1. Cl-terminated monoclinic HfO2(-111) (2.3 terminal and 6.9 bridging Cl nm⁻²), reaction Cl* + Hf(MeCp)2Me(OMe) → Me* + Hf(MeCp)2Cl(OMe) (Hf(MeCp)2Me(OMe) = methoxo(methyl)bis(methylcyclopentadienyl)hafnium), simulation cell cross-section 1.31 nm²: rev-vdW-DF2//r2SCAN+rVV10 (remark: not checked against measurements; includes the strain of a crowded layer) ΔE_rxn (separated reactants → adsorbed products) -0.45 eV, ΔE, separated reactants → separated products 0.12 eV, desorption energy of the gaseous by-product 0.58 eV